Simulation summary

Q: What does r2SCAN molecular dynamics give for a lattice O atom given an initial recoil energy in hafnia (HfO2) (monoclinic baddeleyite structure, axes a < b < c, β = 99°, bonded to 4 Hf, 192-atom cell at 0 K, kicked along [0.99 -1 -0.94], 71° from pointing at a bonded neighbour, on a line that passes 0.1 Å from the O atom 3.6 Å ahead, one trajectory after a recoil of 14.3 eV) (remark: may be off, as a trajectory didn't conserve energy well)?
A: The kinetic energy of the struck atom (at 29.58 fs) is 1.62 eV, the kinetic energy of the struck atom (at 42.85 fs) is 0.45 eV, the kinetic energy of the struck atom (at 62.94 fs) is 0.06 eV, the kinetic energy of the struck atom (at 92.5 fs) is 0.07 eV, the kinetic energy of the struck atom (at 141.25 fs) is 0.23 eV and the kinetic energy of the struck atom (at 208.75 fs) is 0.05 eV.

Q: What does r2SCAN molecular dynamics give for a lattice As atom given an initial recoil energy in gallium(III) arsenide (GaAs) [F-43m] (144-atom simulation box at 0 K, one trajectory at recoil energy 14.3 eV, 4 bonded Ga neighbours, knock-on along [1 0.08 0.09] at 55° to the direction towards one of them, Ga atom 4.5 Å forward along the recoil axis and 1.5 Å off it)?
A: The kinetic energy of the struck atom (at 676.28 fs) is 0.15 eV.

Task: estimate the r2SCAN molecular dynamics result for a lattice Si atom given an initial recoil energy in SiGe [F-43m] (10.9 eV PKA bonded to 4 Ge, 144-atom supercell, 0 K, recoil along [0.34 0.92 -1], 49° from the direction to a bonded neighbor, impact parameter 1.0 Å relative to the Si atom 3.8 Å ahead, single trajectory).
Answer: kinetic energy of the struck atom (at 37.45 fs) 3.77 eV, kinetic energy of the struck atom (at 55.83 fs) 1.52 eV, kinetic energy of the struck atom (at 82.5 fs) 0.47 eV, kinetic energy of the struck atom (at 122.25 fs) 0.44 eV, kinetic energy of the struck atom (at 186.83 fs) 0.02 eV and kinetic energy of the struck atom (at 276.26 fs) 0.03 eV

Task: estimate the r2SCAN molecular dynamics result for a lattice Si atom given an initial recoil energy in silicon (Si) [Fd-3m] (144-atom simulation box at 0 K, one trajectory at recoil energy 20.6 eV, 4 bonded Si neighbours, knock-on along [0.78 0.26 1] at 25° to the direction towards one of them, Si atom 3.7 Å forward along the recoil axis and 0.9 Å off it).
Answer: kinetic energy of the struck atom (at 3.82 fs) 18.83 eV, kinetic energy of the struck atom (at 4.81 fs) 17.66 eV, kinetic energy of the struck atom (at 8.03 fs) 12.15 eV, kinetic energy of the struck atom (at 12.1 fs) 7.27 eV, kinetic energy of the struck atom (at 16.85 fs) 6.71 eV and kinetic energy of the struck atom (at 24.37 fs) 5.53 eV

Task: estimate the r2SCAN molecular dynamics result for a recoiling C atom in C [Fd-3m] (bonded to 4 C, 184-atom cell at 0 K, kicked along [-1 -0.48 0.9], 16° from pointing at a bonded neighbour, on a line that passes 0.4 Å from the C atom 1.5 Å ahead, one trajectory after a recoil of 56.3 eV).
Answer: kinetic energy of the struck atom (at 270.8 fs) 0.06 eV

Q: What does r2SCAN molecular dynamics give for a lattice N atom given an initial recoil energy in aluminum nitride (AlN) [P6_3mc] (wurtzite phase, primary knock-on atom with 4 Al nearest neighbors, 192-atom simulation cell, T = 0 K, initial velocity toward one of them ~3° off the bond, 3° from the vector to a nearest neighbor and 71° from the c-axis, aimed 0.1 Å wide of the Al atom 1.9 Å ahead, one 39.1 eV recoil event)?
A: The kinetic energy of the struck atom (at 293.92 fs) is 0.05 eV.

Task: estimate the r2SCAN molecular dynamics result for a recoiling O atom in MgO [Fm-3m] (bonded to 6 Mg, 184-atom cell at 0 K, kicked along [-0.38 0.53 1], 33° from pointing at a bonded neighbour, on a line that passes 1.1 Å from the Mg atom 1.8 Å ahead, one trajectory after a recoil of 35.7 eV).
Answer: kinetic energy of the struck atom (at 2.71 fs) 33.43 eV, kinetic energy of the struck atom (at 3.8 fs) 30.82 eV, kinetic energy of the struck atom (at 5.49 fs) 25.00 eV, kinetic energy of the struck atom (at 8.62 fs) 18.24 eV, kinetic energy of the struck atom (at 12.32 fs) 15.64 eV and kinetic energy of the struck atom (at 19.3 fs) 4.76 eV

Task: estimate the r2SCAN molecular dynamics result for a recoiling Ge atom in Ge [Fd-3m] (bonded to 4 Ge, 144-atom cell at 0 K, kicked along [-1 -0.48 0.9], 16° from pointing at a bonded neighbour, on a line that passes 0.7 Å from the Ge atom 2.4 Å ahead, one trajectory after a recoil of 13.1 eV).
Answer: kinetic energy of the struck atom (at 668.45 fs) 0.16 eV

Task: estimate the r2SCAN molecular dynamics result for a lattice Si atom given an initial recoil energy in silicon nitride (Si3N4) (β-Si3N4 crystal structure, CN = 4 (N), 182-atom box at 0 K, [-0.23 -0.31 0.54 1] recoil, 41° from a direct hit on a bonded neighbour, N atom 3.8 Å downrange at a lateral offset of 0.8 Å, single run with E_PKA = 56.3 eV).
Answer: kinetic energy of the struck atom (at 3.44 fs) 48.98 eV, kinetic energy of the struck atom (at 5.21 fs) 43.43 eV, kinetic energy of the struck atom (at 7.74 fs) 39.81 eV, kinetic energy of the struck atom (at 11.11 fs) 34.13 eV, kinetic energy of the struck atom (at 16.32 fs) 15.92 eV and kinetic energy of the struck atom (at 25.23 fs) 5.12 eV

Q: What does r2SCAN molecular dynamics give for a lattice C atom given an initial recoil energy in silicon carbide (SiC) [F-43m] (29.7 eV PKA bonded to 4 Si, 184-atom supercell, 0 K, recoil along [-0.08 -1 -0.75], 33° from the direction to a bonded neighbor, impact parameter 0.5 Å relative to the C atom 3.0 Å ahead, single trajectory)?
A: The kinetic energy of the struck atom (at 24.18 fs) is 3.81 eV, the kinetic energy of the struck atom (at 36.8 fs) is 1.86 eV, the kinetic energy of the struck atom (at 54.89 fs) is 0.38 eV, the kinetic energy of the struck atom (at 82.52 fs) is 0.63 eV, the kinetic energy of the struck atom (at 121.45 fs) is 0.08 eV and the kinetic energy of the struck atom (at 181.05 fs) is 0.45 eV.

Q: What does r2SCAN molecular dynamics give for a recoiling O atom in SiO2 (α-quartz structure, bonded to 2 Si, 180-atom cell at 0 K, kicked about 3° off [0001], 68° from pointing at a bonded neighbour, on a line that passes 1.2 Å from the O atom 3.0 Å ahead, one trajectory after a recoil of 14.3 eV)?
A: The kinetic energy of the struck atom (at 27.98 fs) is 1.00 eV, the kinetic energy of the struck atom (at 41.48 fs) is 0.26 eV, the kinetic energy of the struck atom (at 63.83 fs) is 0.46 eV, the kinetic energy of the struck atom (at 93.43 fs) is 0.28 eV, the kinetic energy of the struck atom (at 138.43 fs) is 0.09 eV and the kinetic energy of the struck atom (at 209.68 fs) is 0.06 eV.

Task: estimate the r2SCAN molecular dynamics result for a lattice O atom given an initial recoil energy in aluminum oxide (Al2O3) (corundum phase, site bonded to 4 aluminum atoms, 190-atom box at 0 K, one simulation with 46.9 eV transferred to the atom, knock-on in the [0.96 -1 0.04 0.74] direction, 29° from head-on with a bonded neighbor, initial line of flight missing the oxygen atom 2.6 Å ahead by 0.8 Å).
Answer: kinetic energy of the struck atom (at 311.82 fs) 0.14 eV and kinetic energy of the struck atom (at 469.31 fs) 0.03 eV

Task: estimate the r2SCAN molecular dynamics result for a recoiling O atom in Si2N2O (sinoite structure, axes c < b < a, bonded to 2 Si, 200-atom cell at 0 K, kicked about 3° off the line of one of its bonds, away from that neighbour, 29° from pointing at a bonded neighbour, 99° from the c axis, on a line that passes 0.5 Å from the N atom 2.7 Å ahead, one trajectory after a recoil of 20.6 eV).
Answer: kinetic energy of the struck atom (at 28.94 fs) 2.45 eV, kinetic energy of the struck atom (at 41.24 fs) 0.97 eV, kinetic energy of the struck atom (at 62.98 fs) 0.27 eV, kinetic energy of the struck atom (at 94.5 fs) 0.41 eV, kinetic energy of the struck atom (at 140.48 fs) 0.29 eV and kinetic energy of the struck atom (at 210.88 fs) 0.03 eV